Calculated properties

When Dy₃PbC (Pm3̄m, No. 221) is calculated with Meep, on r²SCAN, the wire-grid PER at 365 nm is 37.7 dB and the WGP transmittance at 365 nm is 63 %.
We ran Meep, on r²SCAN+rVV10 on IrTe3 (P21/c) (gap: own, wavelength: 365, period: 100, width: 30, height: 150) and found that its wire-grid PER at 365 nm is 41.2 dB and its WGP transmittance at 365 nm is 63 %.
When ScIrTe₃ (Pca2₁, No. 29) is calculated with Meep, on r²SCAN, the wire-grid PER at 365 nm is 29.4 dB and the WGP transmittance at 365 nm is 65 %.
When Y₃Zn₂Al₂Si₄As (R3m, No. 160) is calculated with Meep, on r²SCAN, the wire-grid PER at 365 nm is 38.7 dB and the WGP transmittance at 365 nm is 63 %.
When ZrRuTe (F4̄3m, No. 216) is calculated with Meep, on r²SCAN with the gap of HSE06, the wire-grid PER at 365 nm is 52.1 dB and the WGP transmittance at 365 nm is 54 %.
We ran Meep, on r²SCAN on CuNi₃O₇ (P1̄, No. 2) (gap: own, wavelength: 365, period: 100, width: 30, height: 150) and found that its wire-grid PER at 365 nm is 27.0 dB and its WGP transmittance at 365 nm is 66 %.
When Tl₂Sc₂Te₃Se (R3̄m, No. 166) is calculated with Meep, on r²SCAN with the gap of HSE06, the wire-grid PER at 365 nm is 33.7 dB and the WGP transmittance at 365 nm is 61 %.
When TiRe₄N₃ (P6̄m2, No. 187) (gap: HSE06, wavelength: 365, period: 100, width: 30, height: 150) is calculated with Meep, on r²SCAN, the wire-grid PER at 365 nm is 61.2 dB and the WGP transmittance at 365 nm is 58 %.
When Ca₃PrGe₄ (Pmm2, No. 25) (gap: HSE06, wavelength: 365, period: 100, width: 30, height: 150) is calculated with Meep, on r²SCAN, the wire-grid PER at 365 nm is 33.8 dB and the WGP transmittance at 365 nm is 65 %.
We ran Meep, on r²SCAN+U with the gap of HSE06 on 3R-CuFeO₂ and found that its wire-grid PER at 365 nm is 12.2 dB and its WGP transmittance at 365 nm is 76 %.
When ReRuB (Cmmm, No. 65) is calculated with Meep, on r²SCAN, the wire-grid PER at 365 nm is 32.2 dB and the WGP transmittance at 365 nm is 66 %.
When PbSc₂Te₃Se (Pnma, No. 62) is calculated with Meep, on r²SCAN with the gap of HSE06, the wire-grid PER at 365 nm is 42.7 dB and the WGP transmittance at 365 nm is 62 %.
When Nb₃MoN₄ (P6̄m2, No. 187) is calculated with Meep, on r²SCAN, the wire-grid PER at 365 nm is 53.3 dB and the WGP transmittance at 365 nm is 59 %.
We ran Meep, on r²SCAN+U with the gap of HSE06 on Cu9Cd3O16 (P-4) and found that its wire-grid PER at 365 nm is 31.4 dB and its WGP transmittance at 365 nm is 63 %.
We ran Meep, on r²SCAN on WAlB (Cmcm, No. 63) (gap: HSE06, wavelength: 365, period: 100, width: 30, height: 180) and found that its wire-grid PER at 365 nm is 62.5 dB and its WGP transmittance at 365 nm is 51 %.
When CuAlGe₂P₄ (I4̄, No. 82) is calculated with Meep, on r²SCAN with the gap of HSE06, the wire-grid PER at 365 nm is 31.2 dB and the WGP transmittance at 365 nm is 63 %.